Simulation summary

Crystal  Space group  Case  Theory  Remark  Result
η-Ta2N3(100) surface  -  d_slab = 8.2 Å  DFT (PBEsol)  -  density of electronic states g(E) within roughly 0.2 eV on either side of the Fermi level 0.273 states/eV per atom
TaWMo(100) surface  Fmm2  d_slab = 4.8 Å  r2SCAN meta-GGA  -  density of electronic states g(E) within roughly 0.2 eV on either side of the Fermi level 1.272 states/eV per atom
Heusler TiCo2Sn(110) surface  -  d_slab = 4.2 Å  DFT (PBEsol)  -  density of electronic states g(E) within roughly 0.2 eV on either side of the Fermi level 0.934 states/eV per atom; highest spin moment of any atom 0.000 μB
TiCuAl4(100) surface  P4/nmm  d_slab = 8.0 Å  DFT (PBE)  -  density of electronic states g(E) within roughly 0.2 eV on either side of the Fermi level 0.517 states/eV per atom
C49 titanium disilicide(001) surface  Cmcm  d_slab = 5.3 Å  revPBE  -  density of electronic states g(E) within roughly 0.2 eV on either side of the Fermi level 0.429 states/eV per atom
ZrMoS4  Pmmn  two-dimensional crystal, 1-layer slab  PBE+D3(BJ)  -  density of electronic states g(E) within roughly 0.2 eV on either side of the Fermi level 0.584 states/eV per atom
FeCu(110) surface  P4/mmm  d_slab = 7.0 Å  RPBE  -  density of electronic states g(E) within roughly 0.2 eV on either side of the Fermi level 0.802 states/eV per atom; spin polarization near the Fermi level -60.26 %; highest spin moment of any atom 2.811 μB
AuAg3  -  (0001) thin film, thickness ≈ 10 Å, In substituted for the outermost Ag  DFT (PBE)  -  density of electronic states g(E) within roughly 0.2 eV on either side of the Fermi level 0.307 states/eV per atom
HfSeTe  P3m1  sheet, 1 layer  PBE+D3(BJ)  -  density of electronic states g(E) within roughly 0.2 eV on either side of the Fermi level 0.222 states/eV per atom
NiCo2Si6(100) surface  Immm  d_slab = 7.5 Å  DFT-LDA  -  density of electronic states g(E) within roughly 0.2 eV on either side of the Fermi level 0.527 states/eV per atom
pyrite iridium(IV) oxide(001) surface  -  d_slab = 12.2 Å  DFT (PBE)  -  density of electronic states g(E) within roughly 0.2 eV on either side of the Fermi level 0.755 states/eV per atom
nickel monoaluminide(100) surface  C2/m  d_slab = 5.3 Å  r2SCAN meta-GGA  -  density of electronic states g(E) within roughly 0.2 eV on either side of the Fermi level 0.667 states/eV per atom
LiMnAs(100) surface  P4/nmm  d_slab = 7.6 Å  r2SCAN meta-GGA  not the ground state  density of electronic states g(E) within roughly 0.2 eV on either side of the Fermi level 0.606 states/eV per atom; spin polarization near the Fermi level 18.27 %; highest spin moment of any atom 3.563 μB
WHfSe4  Cm  two-dimensional crystal, 1-layer slab  rev-vdW-DF2  -  density of electronic states g(E) within roughly 0.2 eV on either side of the Fermi level 0.560 states/eV per atom
pyrite-type rhodium ditelluride(001) surface  -  d_slab = 6.4 Å  r2SCAN meta-GGA  -  density of electronic states g(E) within roughly 0.2 eV on either side of the Fermi level 0.888 states/eV per atom
FeCl2  R-3m  sheet, 2 layers  DFT (PBE)  -  density of electronic states g(E) within roughly 0.2 eV on either side of the Fermi level 0.745 states/eV per atom; spin polarization near the Fermi level -100 %; highest spin moment of any atom 3.434 μB
copper indium oxide(11-20) surface  P3m1  d_slab = 5.1 Å  DFT (PBEsol)  -  density of electronic states g(E) within roughly 0.2 eV on either side of the Fermi level 0.569 states/eV per atom
CrGeTe2(001) surface  Pnnm  d_slab = 8.2 Å  vdW-DF-cx  -  density of electronic states g(E) within roughly 0.2 eV on either side of the Fermi level 0.262 states/eV per atom; spin polarization near the Fermi level 99.74 %; highest spin moment of any atom 3.782 μB
elemental iron(001) surface  Fm-3m  d_slab = 15.3 Å  r2SCAN meta-GGA  doubtful  density of electronic states g(E) within roughly 0.2 eV on either side of the Fermi level 1.786 states/eV per atom
PtPdGe2(100) surface  Pmn21  d_slab = 9.1 Å  r2SCAN meta-GGA  -  density of electronic states g(E) within roughly 0.2 eV on either side of the Fermi level 0.448 states/eV per atom
TaNbCTe(100) surface  Imm2  d_slab = 6.4 Å  vdW-DF-cx  -  density of electronic states g(E) within roughly 0.2 eV on either side of the Fermi level 0.527 states/eV per atom
V2WTi(110) surface  Fm-3m  d_slab = 8.7 Å  DFT (PBEsol)  -  density of electronic states g(E) within roughly 0.2 eV on either side of the Fermi level 1.596 states/eV per atom
C14 ZrMn2(10-10) surface  P63/mmc  d_slab = 8.4 Å  DFT (PBEsol)  -  density of electronic states g(E) within roughly 0.2 eV on either side of the Fermi level 1.247 states/eV per atom; spin polarization near the Fermi level 10.17 %; highest spin moment of any atom 3.010 μB
CoPdSi2  P21  (100) surface, 9.3 Å film  DFT (PBEsol)  -  density of electronic states g(E) within roughly 0.2 eV on either side of the Fermi level 0.453 states/eV per atom
B1 hafnium(III) nitride  -  -  revPBE  -  density of electronic states g(E) within roughly 0.2 eV on either side of the Fermi level 0.314 states/eV per atom; average Fermi velocity 10.58 10⁵ m/s
orthorhombic nickel monogermanide(001) surface  Pnma  d_slab = 8.6 Å  DFT (PBEsol)  -  density of electronic states g(E) within roughly 0.2 eV on either side of the Fermi level 0.494 states/eV per atom
Fe2Co  -  (001) thin film, ~12 Å thick ({110} of the parent cubic lattice), outermost Fe replaced by Ru  PW91  -  density of electronic states g(E) within roughly 0.2 eV on either side of the Fermi level 1.430 states/eV per atom; spin polarization near the Fermi level -22.47 %; highest spin moment of any atom 2.518 μB
CoCu3Al2(11-20) surface  R-3m  d_slab = 5.8 Å  DFT (PBEsol)  -  density of electronic states g(E) within roughly 0.2 eV on either side of the Fermi level 0.736 states/eV per atom; highest spin moment of any atom 1.237 μB
MoAg(010) surface  P21/m  d_slab = 10.2 Å  DFT (PBE)  -  density of electronic states g(E) within roughly 0.2 eV on either side of the Fermi level 0.647 states/eV per atom
cobalt metal(001) surface  Fd-3m  d_slab = 4.3 Å  DFT (PBE)  -  density of electronic states g(E) within roughly 0.2 eV on either side of the Fermi level 1.385 states/eV per atom; spin polarization near the Fermi level -80.44 %; highest spin moment of any atom 1.895 μB
MoNi3  Pmmn  -  PW91  -  density of electronic states g(E) within roughly 0.2 eV on either side of the Fermi level 0.750 states/eV per atom
Ir4ZnAlB4(110) surface  C2/m  d_slab = 11.3 Å  DFT (PBE)  -  density of electronic states g(E) within roughly 0.2 eV on either side of the Fermi level 0.467 states/eV per atom